DFT results

r²SCAN with the gap of HSE06, with independent particles predicts that Al2MnSi in P4_2/mnm has a film's extinction coefficient k at 365 nm of 2.13 and a film's refractive index n at 365 nm of 3.69.
r2SCAN gives Pd12HfLa3 in P4/mmm a net moment of 0.0 μB per atom.
r2SCAN predicts that CaNb2O21P6 in C2/m has a net moment of 0.0 μB per atom.
r2SCAN predicts that Mg4BaSi2 in Cmmm has a net moment of 0.0 μB per atom.
G0W0 from r²SCAN gives Ga2GeSe in I-42d a complexity factor of the holes by G0W0 of 1.5, a hole mass by G0W0, in the lightest direction of 0.58 mₑ, a hole mass by G0W0, in the heaviest direction of 0.59 mₑ, an assured complexity factor of the holes by G0W0 of 1.5 and an assured density-of-states mass of the holes by G0W0 of 0.75 mₑ.
r2SCAN predicts that RhAs in Pnma has a shear modulus of 69 GPa and a Young's modulus of 182 GPa.
r²SCAN+U gives Cu2Ti3O8 in C2/m an energy of formation of -2.5 eV per atom.
AMSET without the carriers' screening of phonons (r²SCAN's bands fitted to HSE06's, with spin-orbit coupling) predicts that Ge2SiSe6 in C2/c has a share of polar phonons in the pure crystal's scattering of holes at 600 K of 91 %, a ratio of the best axis's peak power factor with holes at 600 K by AMSET to the worst axis's at that doping of 3.8, a peak power factor with holes at 600 K by AMSET along the best axis of 5.5 μW/(cm K²), a conductivity with 10¹⁹ holes per cm³ at 600 K by AMSET of 5 S/cm and a mobility with 10¹⁹ holes per cm³ at 600 K by AMSET of 3 cm²/(V s).
r2SCAN gives the Bi3Ga3Zr10 (11-22) surface in P-62m a surface energy of 1.5 J/m².
r2SCAN gives NiTaSi in Pnma a volume of 13 Å³ per atom.
r²SCAN+rVV10 predicts that the Al5Ta (001) surface in P4/nmm has a work function of 4.5 eV.
r²SCAN+rVV10 gives the Cd4MgS5 (132) surface in I-4 a surface energy of 0.6 J/m².
Meep, on PBEsol gives SnTaS2 in P63/mmc (gap: HSE06, wavelength: 248, period: 100, width: 30, height: 150) a wire-grid extinction ratio at 248 nm of 39.1 dB and a wire-grid transmittance at 248 nm of 42 %.
a learned potential, harmonic, on a structure that the potential relaxed and DFT didn't predicts that Sn4Na3S8 in C2/m has a lowest optical phonon at Γ (negative if imaginary) by a learned potential of -42 cm⁻¹, a highest phonon at Γ without the LO shift by a learned potential of 290 cm⁻¹, a lowest phonon among the waves that double the cell (negative if imaginary) by a learned potential of -170 cm⁻¹, a most imaginary phonon (negative, or 0 if there is none) by a learned potential of -170 cm⁻¹ and a top of the phonon spectrum by a learned potential of 317 cm⁻¹.
r²SCAN+DMFT at 600 K with J = 0.97 eV and a fixed double counting, paramagnetic, with an assumed rate for phonons gives CoMn3Nb2 in P6_3/mmc (j: 0.97, double counting: fixed, bands: r2scan, kelvin: 600) a paramagnet's resistivity at 600 K by DMFT of 103 μΩ cm.
r2SCAN gives Au2Ti5C3 in R-3m an energy of formation of -0.8 eV per atom.